Computed values

Calculations on a neutral missing bismuth atom (V_Bi) in bismuth scandium sulfide Bi₃ScS₆ (R3̄) (Bi-rich) with r²SCAN+rVV10 yield a ΔE_f of 3.3 eV.

With r2SCAN, we obtain for a neutral Ba vacancy in BaAu3Ge (P4/nmm) (Ba-rich) a ΔE_f of 3.4 eV.

With r2SCAN, we obtain for a neutral missing magnesium atom (V_Mg) in normal spinel magnesium orthostannate (Mg-rich) a ΔE_f of 10.2 eV.

Calculations on a neutral missing bismuth atom (V_Bi) in BaZnBi₂ intermetallic (I4/mmm) (site 4c at 0 0.5 0, Bi-rich) with r²SCAN+rVV10 yield a ΔE_f of 1.1 eV.

Calculations on a neutral La vacancy in LaNi2In (Pmma) (La-rich) with r2SCAN yield a ΔE_f of 3.1 eV.

With r2SCAN, we obtain for a neutral missing scandium atom (V_Sc) in ScGeTaO₆ (P4₂nm) (Sc-rich) a ΔE_f of 13.3 eV.

With r²SCAN+rVV10, we obtain for a neutral missing palladium atom (V_Pd) in palladium thiophosphate (P3̄m1) (Pd-rich) a ΔE_f of 2.7 eV.

Calculations on a neutral missing oxygen atom (V_O) in Sr₂Cu₂ZnO₂S₂ (I4/mmm) (O-rich) with r2SCAN yield a ΔE_f of 5.0 eV.

Calculations on a neutral missing manganese atom (V_Mn) in manganese chromium fluoride MnCrF₅ (C2/c) (Mn-rich) with r²SCAN+U yield a ΔE_f of 7.0 eV.

Calculations on a neutral missing hafnium atom (V_Hf) in Heusler Pd₂HfAl (Fm3̄m) (Hf-rich) with r2SCAN yield a ΔE_f of 0.7 eV.

With r2SCAN, we obtain for a neutral missing titanium atom (V_Ti) in titanium carbide Ti₈C₅ (R3̄m) (site 6c at 0 0 0.24, Ti-rich) a ΔE_f of 4.5 eV.

Calculations on a neutral missing manganese atom (V_Mn) in wurtzite manganese(II) selenide (Mn-rich) with r2SCAN yield a ΔE_f of 3.6 eV.